formula & space group & case & functional & onset of the high-absorption region (α ≥ 10/μm) [eV] & reflectivity at 589 nm [%] & index of refraction at 589 nm & extinction coefficient k at 589 nm & index of refraction at 193 nm & extinction coefficient k at 193 nm \\
\hline
Cs$_2$AuRhF$_6$ & Fm$\bar{3}$m, No. 225 & in the Cs$_2$AgRhF$_6$ lattice & DD-r2SCANH & 4.481 & 8.703 & 1.837 & 0.000 & 0.982 & 0.538 \\
Y2Sc2InN5 & C2 & - & r²SCAN & 2.316 & 29.94 & 3.389 & 0.292 & 2.489 & 1.686 \\
K5H4Cl & R-3m & - & HSE06 & 4.718 & 5.419 & 1.607 & 0.000 & 1.683 & 0.993 \\
C$_6$H$_{12}$N$_2$O$_4$ & P$\bar{1}$, No. 2 & - & r2SCAN+rVV10 & 4.035 & 7.102 & 1.727 & 0.000 & 1.772 & 0.029 \\
CaHF & P4/nmm, No. 129 & - & PBEsol & 4.090 & 8.792 & 1.843 & 0.000 & 1.500 & 0.797 \\
InSbSSe$_2$ & P3m1, No. 156 & uniaxially strained by +0.5% along [11$\bar{2}$0] & rev-vdW-DF2 & 1.500 & 43.76 & 3.917 & 1.918 & 1.192 & 1.584 \\
ZnAl$_2$SnO$_6$ & R3, No. 146 & - & PBEsol & 3.987 & 12.42 & 2.089 & 0.000 & 2.274 & 0.398 \\
LiHfPtGa & F-43m & - & HSE12s & 2.457 & 43.01 & 4.811 & 0.000 & 2.112 & 3.018 \\